Relaxed structures from a DFT study of C2 adsorbed on Rh(211) precovered with 3.7 CHC per nm²

They can include metastable forms and reference structures, such as a clean host or a free molecule. Learned potentials proposed many of the starting structures, and made any amorphous part.

A slab (C10H4Rh72), relaxed in rev-vdW-DF2 with the first 36 atoms held:
86
Lattice="10.4379 0 0 -2.0876 10.227 0 0 0 25" pbc="T T F"
Rh 9.394 0.852 6
Rh 7.307 2.557 6
Rh 5.219 4.261 6
Rh 3.131 5.966 6
Rh 1.044 7.67 6
Rh -1.044 9.375 6
Rh 3.479 0 6.778
Rh 1.392 1.704 6.778
Rh -0.696 3.409 6.778
Rh 7.654 5.114 6.778
Rh 5.567 6.818 6.778
Rh 3.479 8.523 6.778
Rh 5.915 0.852 7.556
Rh 3.827 2.557 7.556
Rh 1.74 4.261 7.556
Rh -0.348 5.966 7.556
Rh 8.002 7.67 7.556
Rh 5.915 9.375 7.556
Rh 0 0 8.334
Rh 8.35 1.704 8.334
Rh 6.263 3.409 8.334
Rh 4.175 5.114 8.334
Rh 2.088 6.818 8.334
Rh 0 8.523 8.334
Rh 2.436 0.852 9.112
Rh 0.348 2.557 9.112
Rh 8.698 4.261 9.112
Rh 6.611 5.966 9.112
Rh 4.523 7.67 9.112
Rh 2.436 9.375 9.112
Rh 6.959 0 9.89
Rh 4.871 1.704 9.89
Rh 2.783 3.409 9.89
Rh 0.696 5.114 9.89
Rh -1.392 6.818 9.89
Rh 6.959 8.523 9.89
Rh 9.393 0.853 10.606
Rh 7.289 2.546 10.614
Rh 5.224 4.256 10.609
Rh 3.13 5.963 10.618
Rh 1.033 7.657 10.605
Rh -1.039 9.375 10.612
Rh 9.73 3.389 11.439
Rh 7.65 5.097 11.426
Rh 5.569 6.809 11.419
Rh 3.473 8.506 11.417
Rh 1.375 10.215 11.421
Rh 1.375 1.7 11.456
Rh 5.906 0.843 12.192
Rh 3.808 2.549 12.181
Rh 1.729 4.229 12.206
Rh -0.331 5.982 12.159
Rh 7.996 7.655 12.213
Rh 5.922 9.348 12.184
Rh 8.309 1.671 12.974
Rh 6.268 3.368 12.983
Rh 4.189 5.128 13.024
Rh 2.062 6.808 12.988
Rh 0.009 8.489 12.993
Rh 0.012 0.023 13.058
Rh 8.678 4.249 13.733
Rh 2.436 9.367 13.713
Rh 6.632 5.977 13.826
Rh 2.44 0.788 13.887
Rh 4.47 7.668 13.853
Rh 0.251 2.537 14.049
C 9.444 1.067 14.51
Rh 4.851 1.618 14.494
C 3.263 6.239 14.5
C -0.793 9.519 14.518
Rh 4.862 10.158 14.474
Rh 2.844 3.434 14.613
C 5.59 4.522 14.556
Rh 0.819 5.127 14.577
Rh 9.029 6.841 14.579
Rh 7.011 8.574 14.632
C 4.804 3.503 15.009
C 8.73 0.263 15.423
C 2.658 5.37 15.433
C -1.49 8.709 15.444
C -0.968 5.165 15.454
C -0.769 3.795 15.573
H 8.753 0.414 16.514
H 9.459 3.177 16.452
H 2.77 5.461 16.523
H -1.39 8.82 16.533

A slab (C10H4Rh72), relaxed in rev-vdW-DF2 with the first 36 atoms held:
86
Lattice="10.4379 0 0 -2.0876 10.227 0 0 0 25" pbc="T T F"
Rh 9.394 0.852 6
Rh 7.307 2.557 6
Rh 5.219 4.261 6
Rh 3.131 5.966 6
Rh 1.044 7.67 6
Rh -1.044 9.375 6
Rh 3.479 0 6.778
Rh 1.392 1.704 6.778
Rh -0.696 3.409 6.778
Rh 7.654 5.114 6.778
Rh 5.567 6.818 6.778
Rh 3.479 8.523 6.778
Rh 5.915 0.852 7.556
Rh 3.827 2.557 7.556
Rh 1.74 4.261 7.556
Rh -0.348 5.966 7.556
Rh 8.002 7.67 7.556
Rh 5.915 9.375 7.556
Rh 0 0 8.334
Rh 8.35 1.704 8.334
Rh 6.263 3.409 8.334
Rh 4.175 5.114 8.334
Rh 2.088 6.818 8.334
Rh 0 8.523 8.334
Rh 2.436 0.852 9.112
Rh 0.348 2.557 9.112
Rh 8.698 4.261 9.112
Rh 6.611 5.966 9.112
Rh 4.523 7.67 9.112
Rh 2.436 9.375 9.112
Rh 6.959 0 9.89
Rh 4.871 1.704 9.89
Rh 2.783 3.409 9.89
Rh 0.696 5.114 9.89
Rh -1.392 6.818 9.89
Rh 6.959 8.523 9.89
Rh 9.386 0.856 10.611
Rh 7.284 2.548 10.621
Rh 5.22 4.257 10.614
Rh 3.134 5.966 10.615
Rh 1.026 7.649 10.597
Rh -1.038 9.377 10.601
Rh 1.389 1.69 11.433
Rh 9.729 3.394 11.426
Rh 7.643 5.1 11.418
Rh 5.558 6.821 11.423
Rh 3.462 8.51 11.436
Rh 1.381 10.206 11.438
Rh 5.915 0.849 12.179
Rh 3.818 2.541 12.203
Rh 1.744 4.23 12.188
Rh -0.345 5.966 12.19
Rh 7.978 7.671 12.185
Rh 5.909 9.361 12.213
Rh -0.001 0.013 13.039
Rh 8.306 1.711 12.995
Rh 6.264 3.372 13.006
Rh 4.192 5.129 13.033
Rh 2.06 6.806 12.97
Rh 0.001 8.495 12.966
Rh 8.713 4.288 13.736
Rh 6.668 5.99 13.831
Rh 2.399 9.32 13.771
Rh 2.402 0.8 13.864
Rh 0.287 2.555 13.862
Rh 4.481 7.635 13.863
C 9.489 1.143 14.506
Rh 0.698 5.078 14.472
C 3.221 6.225 14.494
Rh 9.04 6.829 14.476
C -0.794 9.518 14.496
Rh 4.85 1.662 14.6
Rh 2.797 3.453 14.595
C 5.608 4.574 14.581
Rh 7.029 8.595 14.632
Rh 4.914 10.213 14.595
C 4.765 3.583 14.977
C 8.854 0.291 15.44
C 2.511 5.4 15.39
C -1.446 8.657 15.403
C 2.988 9.911 15.479
C 5.757 0.563 16.222
H 8.971 0.419 16.525
H 2.54 5.53 16.483
H -1.299 8.712 16.494
H 5.94 0.857 17.252

A slab (C10H4Rh72), relaxed in rev-vdW-DF2 with the first 36 atoms held:
86
Lattice="10.4379 0 0 -2.0876 10.227 0 0 0 25" pbc="T T F"
Rh 9.394 0.852 6
Rh 7.307 2.557 6
Rh 5.219 4.261 6
Rh 3.131 5.966 6
Rh 1.044 7.67 6
Rh -1.044 9.375 6
Rh 3.479 0 6.778
Rh 1.392 1.704 6.778
Rh -0.696 3.409 6.778
Rh 7.654 5.114 6.778
Rh 5.567 6.818 6.778
Rh 3.479 8.523 6.778
Rh 5.915 0.852 7.556
Rh 3.827 2.557 7.556
Rh 1.74 4.261 7.556
Rh -0.348 5.966 7.556
Rh 8.002 7.67 7.556
Rh 5.915 9.375 7.556
Rh 0 0 8.334
Rh 8.35 1.704 8.334
Rh 6.263 3.409 8.334
Rh 4.175 5.114 8.334
Rh 2.088 6.818 8.334
Rh 0 8.523 8.334
Rh 2.436 0.852 9.112
Rh 0.348 2.557 9.112
Rh 8.698 4.261 9.112
Rh 6.611 5.966 9.112
Rh 4.523 7.67 9.112
Rh 2.436 9.375 9.112
Rh 6.959 0 9.89
Rh 4.871 1.704 9.89
Rh 2.783 3.409 9.89
Rh 0.696 5.114 9.89
Rh -1.392 6.818 9.89
Rh 6.959 8.523 9.89
Rh 9.4 0.841 10.601
Rh 7.317 2.555 10.599
Rh 5.214 4.251 10.609
Rh 3.122 5.959 10.609
Rh 1.04 7.68 10.599
Rh -1.056 9.379 10.601
Rh 1.393 1.706 11.414
Rh 9.743 3.392 11.445
Rh 7.646 5.099 11.443
Rh 5.552 6.799 11.436
Rh 3.467 8.512 11.443
Rh 1.375 10.224 11.445
Rh 5.903 0.838 12.179
Rh 3.816 2.539 12.203
Rh 1.725 4.247 12.203
Rh -0.359 5.952 12.179
Rh 7.998 7.655 12.185
Rh 5.901 9.367 12.185
Rh 0.007 0.008 12.907
Rh 8.349 1.683 12.962
Rh 6.273 3.393 13.027
Rh 4.17 5.107 13.014
Rh 2.07 6.825 13.027
Rh -0.021 8.517 12.962
Rh 2.428 0.853 13.854
Rh 0.35 2.549 13.854
Rh 8.706 4.202 13.883
Rh 6.592 5.964 13.895
Rh 4.525 7.651 13.895
Rh 2.376 9.371 13.883
C 7.584 2.681 14.499
C 5.426 4.479 14.504
C 3.304 6.212 14.504
Rh 9.035 6.742 14.459
C 1.111 7.967 14.499
Rh 6.972 8.539 14.537
Rh 4.798 10.201 14.459
Rh 4.94 1.752 14.635
Rh 2.853 3.495 14.633
Rh 0.728 5.191 14.635
C 0.654 0.802 14.789
C 8.149 9.979 14.967
C 6.919 1.808 15.388
C 4.746 3.639 15.434
C 2.616 5.378 15.433
C 0.387 7.141 15.388
H 7.075 1.836 16.478
H 4.859 3.771 16.523
H 2.723 5.515 16.522
H 0.383 7.3 16.478

A slab (C10H4Rh72), relaxed in rev-vdW-DF2 with the first 36 atoms held:
86
Lattice="10.4379 0 0 -2.0876 10.227 0 0 0 25" pbc="T T F"
Rh 9.394 0.852 6
Rh 7.307 2.557 6
Rh 5.219 4.261 6
Rh 3.131 5.966 6
Rh 1.044 7.67 6
Rh -1.044 9.375 6
Rh 3.479 0 6.778
Rh 1.392 1.704 6.778
Rh -0.696 3.409 6.778
Rh 7.654 5.114 6.778
Rh 5.567 6.818 6.778
Rh 3.479 8.523 6.778
Rh 5.915 0.852 7.556
Rh 3.827 2.557 7.556
Rh 1.74 4.261 7.556
Rh -0.348 5.966 7.556
Rh 8.002 7.67 7.556
Rh 5.915 9.375 7.556
Rh 0 0 8.334
Rh 8.35 1.704 8.334
Rh 6.263 3.409 8.334
Rh 4.175 5.114 8.334
Rh 2.088 6.818 8.334
Rh 0 8.523 8.334
Rh 2.436 0.852 9.112
Rh 0.348 2.557 9.112
Rh 8.698 4.261 9.112
Rh 6.611 5.966 9.112
Rh 4.523 7.67 9.112
Rh 2.436 9.375 9.112
Rh 6.959 0 9.89
Rh 4.871 1.704 9.89
Rh 2.783 3.409 9.89
Rh 0.696 5.114 9.89
Rh -1.392 6.818 9.89
Rh 6.959 8.523 9.89
Rh 9.397 0.85 10.62
Rh 7.31 2.558 10.609
Rh 5.205 4.242 10.599
Rh 3.133 5.96 10.606
Rh 1.036 7.667 10.61
Rh -1.054 9.365 10.603
Rh 1.378 1.695 11.43
Rh 7.637 5.101 11.428
Rh 5.556 6.811 11.411
Rh 3.478 8.511 11.425
Rh 1.393 10.222 11.409
Rh 9.717 3.408 11.475
Rh 5.93 0.827 12.181
Rh 3.833 2.56 12.189
Rh 1.716 4.257 12.191
Rh -0.365 5.941 12.21
Rh 8.022 7.688 12.154
Rh 5.911 9.35 12.222
Rh 6.247 3.371 12.974
Rh 4.201 5.078 12.972
Rh 2.1 6.811 13.034
Rh -0.002 8.541 12.961
Rh -2.079 10.183 13.007
Rh 8.366 1.709 13.062
Rh 2.446 0.863 13.737
Rh 6.598 5.959 13.729
Rh 4.515 7.616 13.848
Rh 2.392 9.374 13.845
Rh 0.362 2.502 13.887
Rh 8.604 4.208 14.188
C 9.646 0.992 14.519
Rh 4.859 1.642 14.466
C 7.35 2.733 14.525
Rh 2.761 3.391 14.471
C 3.411 6.102 14.492
C 1.181 7.958 14.489
Rh 6.995 0.029 14.625
Rh -1.258 6.9 14.569
Rh 6.922 8.513 14.603
Rh 0.811 5.162 14.664
C 8.945 0.171 15.435
C 6.631 1.931 15.431
C 2.768 5.229 15.398
C 7.786 5.56 15.369
C 0.571 7.099 15.429
C 7.364 6.853 15.565
H 9.035 0.283 16.526
H 6.658 2.084 16.521
H 2.936 5.27 16.486
H 0.653 7.225 16.519

A slab (C10H4Rh72), relaxed in rev-vdW-DF2 with the first 36 atoms held:
86
Lattice="10.4379 0 0 -2.0876 10.227 0 0 0 25" pbc="T T F"
Rh 9.394 0.852 6
Rh 7.307 2.557 6
Rh 5.219 4.261 6
Rh 3.131 5.966 6
Rh 1.044 7.67 6
Rh -1.044 9.375 6
Rh 3.479 0 6.778
Rh 1.392 1.704 6.778
Rh -0.696 3.409 6.778
Rh 7.654 5.114 6.778
Rh 5.567 6.818 6.778
Rh 3.479 8.523 6.778
Rh 5.915 0.852 7.556
Rh 3.827 2.557 7.556
Rh 1.74 4.261 7.556
Rh -0.348 5.966 7.556
Rh 8.002 7.67 7.556
Rh 5.915 9.375 7.556
Rh 0 0 8.334
Rh 8.35 1.704 8.334
Rh 6.263 3.409 8.334
Rh 4.175 5.114 8.334
Rh 2.088 6.818 8.334
Rh 0 8.523 8.334
Rh 2.436 0.852 9.112
Rh 0.348 2.557 9.112
Rh 8.698 4.261 9.112
Rh 6.611 5.966 9.112
Rh 4.523 7.67 9.112
Rh 2.436 9.375 9.112
Rh 6.959 0 9.89
Rh 4.871 1.704 9.89
Rh 2.783 3.409 9.89
Rh 0.696 5.114 9.89
Rh -1.392 6.818 9.89
Rh 6.959 8.523 9.89
Rh 9.392 0.853 10.601
Rh 7.291 2.537 10.6
Rh 5.216 4.266 10.617
Rh 3.129 5.967 10.625
Rh 1.044 7.65 10.615
Rh -1.042 9.363 10.609
Rh 3.474 -0.001 11.415
Rh 1.38 1.694 11.432
Rh -0.682 3.388 11.403
Rh 7.643 5.091 11.422
Rh 3.469 8.506 11.424
Rh 5.573 6.798 11.452
Rh 5.911 0.856 12.191
Rh 3.793 2.569 12.193
Rh 1.722 4.251 12.196
Rh -0.35 5.972 12.176
Rh 7.973 7.657 12.21
Rh 5.911 9.347 12.193
Rh -0.002 0.011 13.038
Rh 8.311 1.706 12.96
Rh 6.22 3.377 12.977
Rh 2.03 6.802 13.017
Rh 0.021 8.515 12.953
Rh 4.211 5.142 13.07
Rh 8.655 4.22 13.679
Rh 2.452 9.384 13.737
Rh 2.433 0.795 13.853
Rh 0.282 2.547 13.857
Rh 4.535 7.711 13.861
Rh 6.627 5.832 14.204
Rh 6.95 0 14.479
C 9.471 1.158 14.495
Rh 4.801 1.685 14.476
C -0.788 9.535 14.499
Rh 2.766 3.438 14.591
C 5.389 4.342 14.55
C 3.308 6.376 14.566
Rh -1.356 6.968 14.556
Rh 0.566 5.079 14.674
Rh 6.984 8.656 14.661
C 2.468 5.389 15.016
C 8.252 5.255 15.287
C 8.752 0.354 15.406
C 4.707 3.487 15.434
C -1.502 8.781 15.456
C -1.002 5.417 15.998
H 8.766 0.524 16.495
H 4.81 3.541 16.528
H -1.406 8.924 16.542
H -0.833 5.448 17.079
